{"formula": "SnAg2BeS4", "sg": "I-42m, tetragonal", "xc": "r2SCAN", "frequency of the lowest Γ-point optical mode (negative values denote imaginary frequencies) [cm⁻¹]": 49.90, "lattice thermal conductivity perpendicular to the c axis at 300 K [W m⁻¹ K⁻¹]": 1.351}
{"formula": "Ru3W", "sg": "Pm-3m, cubic", "xc": "AM05", "frequency of the lowest Γ-point optical mode (negative values denote imaginary frequencies) [cm⁻¹]": 124.8}
{"formula": "ZrTi2C", "sg": "P63/mmc, hexagonal", "xc": "HSE06", "frequency of the lowest Γ-point optical mode (negative values denote imaginary frequencies) [cm⁻¹]": 41.96}
{"formula": "HgCaC4N4S4", "sg": "I-4, tetragonal", "xc": "r2SCAN", "frequency of the lowest Γ-point optical mode (negative values denote imaginary frequencies) [cm⁻¹]": -62.97, "one-third of the trace of the high-frequency dielectric tensor": 3.445, "long-wavelength refractive index n∞ averaged over polarisation directions": 1.856, "birefringence (ne − no)": -0.221}
{"formula": "SrFe2S4", "sg": "I4/m", "xc": "HSE06", "frequency of the lowest Γ-point optical mode (negative values denote imaginary frequencies) [cm⁻¹]": -64.91}
{"formula": "YPt3P", "sg": "P4mm", "case": "-2% biaxial strain in the (001) plane", "xc": "PBEsol", "frequency of the lowest Γ-point optical mode (negative values denote imaginary frequencies) [cm⁻¹]": 82.63}
{"formula": "In2Rh", "sg": "Fm-3m, cubic", "case": "fixed AuIn2 cell", "xc": "r2SCAN", "frequency of the lowest Γ-point optical mode (negative values denote imaginary frequencies) [cm⁻¹]": 111.2, "λe-ph": 0.455, "conduction-electron mean free path at 300 K [nm]": 8.854}
{"formula": "SnHgCu2S2Se2", "sg": "Fmm2, orthorhombic", "xc": "PET-OMAD-S (machine-learned potential)", "frequency of the lowest Γ-point optical mode (negative values denote imaginary frequencies) [cm⁻¹]": 37.46, "isotropic average of the lattice thermal conductivity tensor at 300 K [W m⁻¹ K⁻¹]": 1.797, "mean κ_lat of the monoisotopic crystal at T = 300 K [W m⁻¹ K⁻¹]": 1.808}